DFT results

Calculations on stannite ZnCu2SiS4 in I-42m with vdW-DF2 yield a hole eff. mass (directional harmonic avg.) of 0.499 m_e, a modulus of rigidity (Hill average) of 31.26 GPa, an aggregate Young's modulus Y (VRH) of 80.41 GPa, an elastic constant C11 of 90.12 GPa and an elastic constant C12 of 49.61 GPa. Calculations on HfCaSiO5 in C2/c with PBEsol (remark: doubtful) yield a hole eff. mass (directional harmonic avg.) of 1.263 m_e. With AM05, we obtain for Cs4FrHBr4 in I4/m (remark: doubtful) a hole eff. mass (directional harmonic avg.) of 2.603 m_e. With r²SCAN, we obtain for Sr3Li3P2Sb in P-62m a hole eff. mass (directional harmonic avg.) of 0.309 m_e. With r²SCAN, we obtain for TaScO4 in P21/c a hole eff. mass (directional harmonic avg.) of 2.522 m_e. Calculations on HgMgS2 in R-3m with r²SCAN yield a hole eff. mass (directional harmonic avg.) of 1.052 m_e. With r2SCAN+rVV10, we obtain for Sb2ScAlO6 in R3m a hole eff. mass (directional harmonic avg.) of 1.801 m_e. Calculations on ZnTa2O6 in P42/mnm with PBEsol yield a hole eff. mass (directional harmonic avg.) of 1.891 m_e, a modulus of rigidity (Hill average) of 84.76 GPa, an aggregate Young's modulus Y (VRH) of 222.8 GPa, an elastic constant C11 of 251.5 GPa and an elastic constant C12 of 166.2 GPa. With vdW-DF3-opt2, we obtain for BiBaNa in P4/nmm a hole eff. mass (directional harmonic avg.) of 0.231 m_e. Calculations on Mo2WS2Se4 in Cm with GFN1-xTB (tight binding) yield a hole eff. mass (directional harmonic avg.) of 1.035 m_e, a modulus of rigidity (Hill average) of 31.57 GPa, an aggregate Young's modulus Y (VRH) of 78.82 GPa and a ν_VRH of 0.248. With SCAN+rVV10, we obtain for KCs4ClI4 in Immm a hole eff. mass (directional harmonic avg.) of 2.012 m_e. Calculations on AlInS3 in R32 with r²SCAN yield a hole eff. mass (directional harmonic avg.) of 0.690 m_e. Calculations on KCd2AlS4 in I-42m with r2SCAN+rVV10+SOC yield a hole eff. mass (directional harmonic avg.) of 0.558 m_e. Calculations on TaAu3Se4 in P-43m with PBEsol yield a hole eff. mass (directional harmonic avg.) of 0.402 m_e, a modulus of rigidity (Hill average) of 17.76 GPa, an aggregate Young's modulus Y (VRH) of 45.59 GPa, an elastic constant C11 of 68.27 GPa and an elastic constant C12 of 18.56 GPa. Calculations on MgCd3Zn2S6 in P3m1 with PBEsol yield a hole eff. mass (directional harmonic avg.) of 0.474 m_e, a modulus of rigidity (Hill average) of 20.46 GPa, an aggregate Young's modulus Y (VRH) of 55.50 GPa, an elastic constant C11 of 90.14 GPa and an elastic constant C12 of 50.50 GPa. Calculations on CaAuCsTe2 in Cmme with optB88-vdW yield a hole eff. mass (directional harmonic avg.) of 0.927 m_e. Calculations on Al2Cu2SO3 in Pm with r²SCAN (remark: doubtful) yield a hole eff. mass (directional harmonic avg.) of 0.742 m_e. Calculations on Al2GaN3 in I-4m2 (-3% (001) biaxial strain) with LDA yield a hole eff. mass (directional harmonic avg.) of 0.601 m_e, an elastic strain energy of 18.36 meV atom⁻¹ and a mean in-plane normal stress in the tension-positive convention of -9.422 GPa. Calculations on SrCd2Br6 in P-62m with AM05 (remark: doubtful) yield a hole eff. mass (directional harmonic avg.) of 1.522 m_e. With r²SCAN, we obtain for MgGeN2 in I-42d a hole eff. mass (directional harmonic avg.) of 0.591 m_e, a modulus of rigidity (Hill average) of 87.73 GPa, an aggregate Young's modulus Y (VRH) of 223.4 GPa, an elastic constant C11 of 257.0 GPa, an elastic constant C12 of 103.6 GPa and an elastic constant C13 of 141.9 GPa. With SOGGA11, we obtain for GaAlIn4N6 in Pm a hole eff. mass (directional harmonic avg.) of 0.181 m_e, a modulus of rigidity (Hill average) of 58.63 GPa, an aggregate Young's modulus Y (VRH) of 155.4 GPa, a ν_VRH of 0.326, an empirical Vickers hardness estimate of 8.853 GPa and a speed of sound (longitudinal, polycrystalline) of 5.977 km/s. With PBEsol, we obtain for AlIrF6 in R-3 (remark: doubtful) a hole eff. mass (directional harmonic avg.) of 9.200 m_e. Calculations on ZnCd4S4Te in I-4 with mBEEF yield a hole eff. mass (directional harmonic avg.) of 0.395 m_e. Calculations on SnBaF4 in Amm2 with SG4 yield a hole eff. mass (directional harmonic avg.) of 2.137 m_e.